| formula | space group | system | theory | result |
|---|---|---|---|---|
| tetragonal CoNi2Zn intermetallic | No. 123 | (110) slab, 3.6 Å slab | r2SCAN meta-GGA | magnetic moment 0.7 μ_B/atom |
| monoclinic Ba2Sr6Ca intermetallic | No. 12 | (100) slab, 12.6 Å slab | r2SCAN meta-GGA | mean nearest-neighbour (NN) spacing 4.191 Å; z_max − z_min of the slab's atomic positions 11.05 Å; shortest interatomic distance d_min 4.101 Å |
| cubic lithium oxide (Li2O) | No. 225 | Ir_Li center, substitution level 1/32 | TASK | total spin magnetic moment of the cell 1.992 μ_B; largest local magnetic moment (spin contribution) 1.455 μ_B |
| orthorhombic Ca4CuNi intermetallic | No. 31 | - | PET-OMat-S (machine-learned potential) | cell volume per atom 29 Å³/atom |
| 15R-silicon carbide | No. 160 | Ru_Si center (site 2 of 5), substitution level 1/20 | r2SCAN meta-GGA | unit-cell parameter a 3.092 Å; cell length c 37.95 Å; average distance from the impurity site to the 4 nearest atoms 1.985 Å; ΔV/V (per-atom volumes) 1.391 % |
| trigonal YNiSn intermetallic | No. 157 | V_Ni^{×} center (next to 6 Sn and 3 Y), supercell size: 27 atoms | r2SCAN+rVV10 | DOS near EF (about ±0.4 eV) 0.482 states/eV per atom |
| Ti2MoAl intermetallic | - | (110) surface slab, ca. 14 Å thick, outermost titanium exchanged for tungsten | r2SCAN meta-GGA | calculated band gap Eg 0.0 eV |
| TaGe2 | P3212 | Zn substituting for Ge, 1 in 18 | SevenNet-0 (machine-learned potential) | energy of substitution 0.4 eV |